{"formula": "P63/mmc Mg(10-11) on I4/mmm Tb2O2Te(102)", "xc": "r²SCAN+rVV10", "remark": "this method failed a lab check: work of separation", "work of separation [J/m²]": 0.81}
{"formula": "Pnma Cr3C(010) on P63/mmc AgCoO2(0001)", "xc": "r²SCAN+rVV10", "shortest distance across [Å]": 2.57, "interface dipole [eV]": 0.44}